Simulation summary

formula  symmetry  functional  result
Ag5YBa2S6(10-1) surface  C2/m  r2SCAN meta-GGA  surface formation energy 0.5 J m⁻²
Y2O(TeO3)2  P42/ncm  r2SCAN meta-GGA  density 5.78 g/cm³; formation energy ΔE_cp relative to the most competing phases 11 meV/atom; cohesive energy E_c 5.40 eV atom⁻¹
GeBr4  P-43m  r2SCAN+rVV10  density 3.77 g/cm³; formation energy ΔE_cp relative to the most competing phases 30 meV/atom; cohesive energy E_c 2.64 eV atom⁻¹
spinel Rh2MgO4  Fd-3m  r2SCAN meta-GGA  shear modulus μ 58 GPa; Young's modulus of elasticity 157 GPa